{"compound": "Ca₂GeTe₂F₂", "space_group": "P4̄m2, tetragonal", "method": "HSE", "density [g/cm³]": 4.474, "mean distance to the nearest neighbour [Å]": 2.594, "lattice constant a [Å]": 4.065, "lattice constant c [Å]": 10.02, "mean distance from the Ca site to its 4 nearest neighbours [Å]": 2.383}
{"compound": "Pb₄GeSe₂Te₃", "space_group": "R3m, rhombohedral", "system": "cell parameters taken from Pb₄SnSe₂Te₃", "method": "HSE", "calculated band gap [eV]": 0.94}
{"compound": "FrCsAt₂", "space_group": "P4/mmm, tetragonal", "system": "(001) in-plane biaxial strain of -0.8%", "method": "r²SCAN", "static dielectric constant": 7.3}
{"compound": "Sm₂Rh₆BC", "space_group": "Fm3̄m, cubic", "method": "r²SCAN", "remark": "doubtful: the cell isn't fully relaxed", "formation energy [eV/atom]": -0.49}
{"compound": "Be₂Mg₂SeTe₃", "space_group": "P4̄m2, tetragonal", "method": "vdW-DF3-opt1", "volume [Å³/atom]": 25.6}
{"compound": "HfVW2", "space_group": "Cmmm", "method": "GGA-PBEsol", "Poisson's ratio (Hill average)": 0.347, "longitudinal speed of sound in a polycrystal [km/s]": 4.545, "transverse speed of sound in a polycrystal [km/s]": 2.197, "elastic Debye temperature [K]": 291.7}
{"compound": "CdZn₇Te₈", "space_group": "P3m1, trigonal", "method": "GGA-PBEsol", "bulk modulus [GPa]": 48}
{"compound": "MgHgZn₃Te₅", "space_group": "R3m, rhombohedral", "method": "r²SCAN", "hole mass (harmonic mean over directions) [m_e]": 0.253}
{"compound": "ZrRuRhGa", "space_group": "F4̄3m, cubic", "method": "r²SCAN", "lattice constant a [Å]": 6.265, "density [g/cm³]": 9.859, "mean distance to the nearest neighbour [Å]": 2.713}
{"compound": "SrCaZr₂O₆", "space_group": "Imm2, orthorhombic", "system": "cell parameters taken from SrCaTi₂O₆", "method": "HSE03+SOC", "remark": "without LO-TO splitting", "highest zone-center phonon frequency [cm-1]": 954}
{"compound": "YZn₃P₃", "space_group": "P6₃/mmc, hexagonal", "method": "MN12-SX", "calculated smallest direct gap [eV]": 1.958}
{"compound": "Ag₂MgSiO₄", "space_group": "C2/m, monoclinic", "method": "r²SCAN", "volume [Å³/atom]": 11.2}
{"compound": "MoZnSb", "space_group": "I4mm, tetragonal", "method": "GGA-PBEsol", "volume [Å³/atom]": 16.7}
{"compound": "LaIrGe", "space_group": "P6̄m2, hexagonal", "method": "HSE", "formation energy [eV/atom]": -0.87}
{"compound": "Mg2ZnO3", "space_group": "P-6m2", "method": "r²SCAN", "volume [Å³/atom]": 11.1}
{"compound": "Ag₂AlAsS₄", "space_group": "P1, triclinic", "method": "GGA-PBEsol", "transverse speed of sound in a polycrystal [km/s]": 1.837, "elastic Debye temperature [K]": 223.3}
{"compound": "LaCu₂BiO₂Se₂", "space_group": "P4mm, tetragonal", "method": "DFT-LDA", "remark": "doubtful: the gap is so narrow that the bands may be crossed or inverted", "calculated smallest direct gap [eV]": 0.175}
{"compound": "chalcopyrite CuInS2", "space_group": "I-42d", "system": "+1% biaxial strain in the (001) plane", "method": "HSE", "lowest optical phonon at the zone centre (negative if imaginary) [cm⁻¹]": 70.99}
{"compound": "ScMo5", "space_group": "P4/mmm", "method": "TPSS", "volume [Å³/atom]": 16.4}
{"compound": "WAg₂Cu", "space_group": "I4/mmm, tetragonal", "method": "vdW-DF3-opt1", "density of states within about 0.2 eV of the Fermi level [states/eV per atom]": 0.864, "mean Fermi velocity [10⁵ m/s]": 2.783}
{"compound": "V₄Si₃GeS₄", "space_group": "I4̄2m, tetragonal", "method": "r2SCAN+rVV10", "volume [Å³/atom]": 13.8}
{"compound": "TaRu", "space_group": "Pnma, orthorhombic", "method": "HSE", "density of states within about 0.2 eV of the Fermi level [states/eV per atom]": 0.659}
{"compound": "MnPd₂In", "space_group": "Fm3̄m, cubic", "system": "(001) in-plane biaxial strain of -0.75%", "method": "PBEsol+DMFT", "largest lasting moment of a d shell in the paramagnet [μB]": 4.019, "largest instantaneous moment of a d shell [μB]": 4.096}
{"compound": "Pb3SSeTe", "space_group": "P3m1", "method": "SOGGA11-X", "calculated smallest direct gap [eV]": 2.174}